crystal	case	method	remark	result
N2H4 adsorbate on a hydroxylated In2O3(111) surface (bixbyite structure) with a bridging OH coverage of 3.4 per nm²	intact molecule, surface coverage 0.56 nm^-2	r2SCAN+rVV10	-	net atoms-in-molecules (Bader) charge on the adsorbate 0.12 e; vacuum level shift upon adsorption -0.45 eV
adsorbed CH2CHC on Si/Ti-terminated Ti5Si3(0001)	-	rev-vdW-DF2	the program warned about an electronic state	net QTAIM charge on the adsorbate -1.64 e; work function change upon adsorption at one adsorbate per 1.44 nm² -0.08 eV; top harmonic vibrational frequency of the adsorbed species 3120 1/cm
N2H4 on Me-amd-precovered Rh(111) (2.5 Me-amd/nm²)	1.57 nm² cell, Me-amd: N,N'-dimethylacetamidinate	rev-vdW-DF2	-	net QTAIM charge on the adsorbate 0.17 e; ΔWF on adsorption -0.01 eV; top harmonic vibrational frequency of the adsorbed species 3342 1/cm
atomic H adsorbed on Al/Ni-terminated NiAl(110) precovered with 8.5 H per nm²	1.64 nm² cell	rev-vdW-DF2	-	net QTAIM charge on the adsorbate -0.53 e; ΔWF on adsorption 0.04 eV; top harmonic vibrational frequency of the adsorbed species 1361 1/cm
SiH2CH3 adsorbed on Ru/Si-terminated CsCl-type RuSi(110) precovered with 2.1 tmm per nm²	0.97 nm² cell, tmm: trimethylenemethane	rev-vdW-DF2	-	net QTAIM charge on the adsorbate 0.09 e; ΔWF on adsorption -0.17 eV; top harmonic vibrational frequency of the adsorbed species 3063 1/cm
PF2 adsorbed on Co/Si-terminated CoSi2(110)	-	rev-vdW-DF2	-	net QTAIM charge on the adsorbate -0.43 e; work function change upon adsorption at one adsorbate per 1.21 nm² 0.12 eV; top harmonic vibrational frequency of the adsorbed species 797 1/cm
CH3 adsorbed on Si-terminated tetragonal MoSi2(112) precovered with 19.4 Mo per nm²	1.24 nm² cell	rev-vdW-DF2	the surface itself rearranges; the layer rearranges into a lower form than its reference	net QTAIM charge on the adsorbate -0.47 e; ΔWF on adsorption 0.07 eV; top harmonic vibrational frequency of the adsorbed species 2998 1/cm
CHCHCCH* on Pt(111)	-	rev-vdW-DF2	-	net QTAIM charge on the adsorbate -0.17 e; work function change upon adsorption at one adsorbate per 1.29 nm² -0.73 eV; top harmonic vibrational frequency of the adsorbed species 3033 1/cm
Cp adsorbed on Si-terminated NiSi2(111) precovered with 15.6 Si per nm²	supercell area of 1.15 nm²	rev-vdW-DF2	-	net QTAIM charge on the adsorbate -0.59 e; ΔWF on adsorption -0.43 eV; top harmonic vibrational frequency of the adsorbed species 3132 1/cm
HCOOH adsorbed on Mo(110) with a precoverage of 4.5 N(CH3)2 nm⁻²	supercell area of 1.12 nm²	rev-vdW-DF2	the layer rearranges into a higher form than its reference, and a lower one may exist	net QTAIM charge on the adsorbate -0.99 e; ΔWF on adsorption -0.16 eV; top harmonic vibrational frequency of the adsorbed species 3530 1/cm
dicobalt hexacarbonyl tert-butylacetylene adsorbed on α-cristobalite SiO2(101) with 4.9 F per nm²	intact molecule, surface coverage 0.61 nm^-2	r2SCAN+rVV10	-	net atoms-in-molecules (Bader) charge on the adsorbate 0.02 e; vacuum level shift upon adsorption 0.02 eV
OH adsorbed on Ir(111) precovered with 3.9 CO per nm²	1.03 nm² cell	rev-vdW-DF2	-	net QTAIM charge on the adsorbate -0.40 e; ΔWF on adsorption -0.09 eV; top harmonic vibrational frequency of the adsorbed species 3526 1/cm